{"formula": "diamond cubic Si", "case": "Au_i, q = 0, S = 1/2, approximately T_d symmetry", "xc": "DD-PBE0 on HSE06 geometries", "remark": "this charge is never the stable one; probably depends on the cell's size", "net spin on all the Au atoms [electrons]": 0.12, "net spin on all the Si atoms [electrons]": 0.88}
{"formula": "sandwich of non-crystalline SiO2 between molybdenum (110) slabs enriched in oxygen by 1.8 atoms per nm²", "case": "O atom (bonded to 1 Si at 1.60 Å and 1 Mo at 1.95 Å with an angle of 151°; 2.0 Å into the amorphous SiO2 from the electrode's outer plane) in a stack", "xc": "r2SCAN ΔSCF", "remark": "atoms' shifts narrowly missed their lab check; one small model of the interface; the stack has a lower, rebuilt form; the shift's zero is unsure by a few tenths of an eV", "core-level O 1s binding-energy shift (relative to the mean line 3 to 5.5 Å from the metal in the amorphous SiO2) [eV]": -1.95}
{"formula": "amorphous MoO3 with an OH density of 4.1 nm⁻², as a model of native Mo oxide", "case": "reaction O-H* + RuO4 → O-RuO3(OH)*, 1.46 nm² supercell, gas pressure 10 Pa", "xc": "transition-state theory on r2SCAN+rVV10", "remark": "this method missed its lab check on sticking probabilities; an upper limit; from a constrained structure, not a true saddle; one patch of a glass that a learned potential made; the product can fall back, so it assumes a further step that takes 1 s; with estimated vibrations", "log10 of the net rate per site in s⁻¹, ignoring competing reactions (150 °C)": -16.5, "log10 of the net rate per site in s⁻¹, ignoring competing reactions (250 °C)": -15.6, "log10 of the net rate per site in s⁻¹, ignoring competing reactions (350 °C)": -14.9, "log10 of the net rate per site in s⁻¹, ignoring competing reactions (450 °C)": -14.4}
{"formula": "He + B system (two neutral atoms in free space)", "case": "lowest state found, E(AB) − E(A) − E(B)", "xc": "scalar-relativistic MP2", "remark": "not checked against measurements", "interaction energy (0.25 Å apart) [eV]": 217.3, "interaction energy (0.3 Å apart) [eV]": 153.3, "interaction energy (0.35 Å apart) [eV]": 109.9, "interaction energy (0.4 Å apart) [eV]": 79.64, "interaction energy (0.45 Å apart) [eV]": 58.19, "interaction energy (0.5 Å apart) [eV]": 42.83}
{"formula": "bixbyite Y2O3", "case": "(V_O + V_O) complex, charge +1, spin 1/2, about C2 symmetry, nucleus: Y with 4 O at 2.23 to 2.24 Å, with the most spin", "xc": "DD-PBE0 on HSE06 geometries", "net spin on the atom (in its Voronoi cell) [electrons]": 0.180}
{"formula": "gas-phase electron-impact dissociative ionization e + AsBr3 → AsBr2⁺ + Br + 2e", "xc": "ωB97M-V//ωB97X-D3(BJ)", "remark": "not checked against measurements", "thermochemical threshold energy at 0 K [eV]": 10.85}
{"formula": "Ga + Ru system (two neutral atoms in free space)", "case": "lowest state found, E(AB) − E(A) − E(B)", "xc": "scalar-relativistic PBE0", "remark": "not checked against measurements", "interaction energy (0.3 Å apart) [eV]": 8590.0, "interaction energy (0.35 Å apart) [eV]": 5763.7, "interaction energy (0.4 Å apart) [eV]": 3990.9, "interaction energy (0.45 Å apart) [eV]": 2872.8, "interaction energy (0.5 Å apart) [eV]": 2096.9, "interaction energy (0.6 Å apart) [eV]": 1094.1}
{"formula": "single-layer MoS2 stacked on polar single-layer Ga2S3 with the α-In2Se3 structure", "case": "MoS2 (2×2) rotated 30° on the four-coordinate face of the polar monolayer (√3×√3), the latter strained to match and polarized toward the interface", "xc": "rev-vdW-DF2", "remark": "not checked against measurements", "valence band maximum relative to the vacuum above [eV]": -5.736, "conduction band minimum relative to the vacuum above [eV]": -4.409}
{"formula": "Sn + Xe system (two neutral atoms in free space)", "case": "unrestricted formalism, lowest electronic state obtained", "xc": "scalar-relativistic r2SCAN", "expectation value of S² (1.4 Å apart)": 2.01, "expectation value of S² (1.5 Å apart)": 2.01, "expectation value of S² (1.6 Å apart)": 2.01, "expectation value of S² (1.8 Å apart)": 2.01, "expectation value of S² (2 Å apart)": 2.01, "expectation value of S² (2.2 Å apart)": 2.01}
{"formula": "the sublimation Cu2(iPr-amd)2(s) → Cu2(iPr-amd)2(g)", "case": "molecular crystal, space group C2/c, 4 formula units per primitive cell", "xc": "r2SCAN+rVV10//rev-vdW-DF2", "remark": "the same calculation in rev-vdW-DF2 missed its lab check on differences between like compounds", "static sublimation energy (no vibrations) [kJ/mol]": 151.0, "sublimation enthalpy at 298 K [kJ/mol]": 147.3}
{"formula": "hydrogenated amorphous silicon carbonitride (SiCN:H) with 39% H (modelled as Si36N22C28H54)", "case": "reaction Si-H + CH3OH → Si-OCH3 + H2 of one molecule with one Si-H bond, lowest found in a search over such bonds", "xc": "rev-vdW-DF2 on r2SCAN+rVV10 geometries", "remark": "barely checked against measurements; the glass is a bond-switching model; probably about 0.2 eV too low, to judge by coupled cluster on molecules", "transition-state energy (relative to the free gas and the empty glass) [eV]": 0.89}
{"formula": "the Σ41 (910)[001] symmetric tilt grain boundary in bcc Ta", "xc": "r²SCAN", "remark": "a lower structure may exist", "radius of the largest interstitial hole, to the nearest nucleus [Å]": 2.42}
{"formula": "the gas-phase reaction Li(OH) → Li + OH", "xc": "CCSD(T)//PBE0-D3(BJ)", "remark": "not checked against measurements", "bond dissociation enthalpy at 298 K [kJ/mol]": 429.3}
{"formula": "LaRh3Si2", "sg": "P6/mmm, #191", "case": "at the r2SCAN equilibrium geometry", "xc": "LAK + Boltzmann transport with a constant mean free path", "remark": "the same calculation in r2SCAN missed its lab check; so anisotropic that a polycrystal's value can lie far from the mean", "ordinary weak-field Hall coefficient at 295 K (negative if electron-like) (field along a) [×10⁻¹⁰ m³/C]": 3.13, "ordinary weak-field Hall coefficient at 295 K (negative if electron-like) (field along c) [×10⁻¹⁰ m³/C]": -12.1, "ordinary weak-field Hall coefficient at 295 K (negative if electron-like) (averaged over directions) [×10⁻¹⁰ m³/C]": -1.94}
{"formula": "clean TiN(100) surface", "case": "reaction [C4H9S]* + MoCp2H2 → H* + [C4H9S]MoH(C5H5)2 (MoCp2H2 = bis(cyclopentadienyl)dihydridomolybdenum) at a full inhibitor layer of butanethiol (bound by BuSH → C4H9S* + ½ H2; 5.6 per nm²), 1.78 nm² supercell, gas pressure 10 Pa", "xc": "transition-state theory on optB88-vdW//r2SCAN+rVV10", "remark": "not checked against measurements; from a constrained structure, not a true saddle; the reference layer relaxed to a lower form; with estimated vibrations", "Arrhenius activation energy of the reaction from the adsorbed state (250 °C) [eV]": 4.55, "log10 of the rate constant of the reaction from the adsorbed state in s⁻¹ (250 °C)": -31.5, "log10 of the reaction probability per collision (250 °C)": -44.5}
{"formula": "GaN(10-10) (initially clean) + 9.1 HCl(ads) per nm²", "case": "surface unit cell of 0.99 nm²", "xc": "r2SCAN+rVV10", "remark": "a rebuilt layer, which a real surface needn't reach; from a provisional projection", "mean ICOHP of the intact back bonds to N before the modification (surface Ga bonded to 1 Cl of the added atoms) [eV]": -6.69, "mean ICOHP of the intact back bonds to N after the modification (surface Ga bonded to 1 Cl of the added atoms) [eV]": -5.49}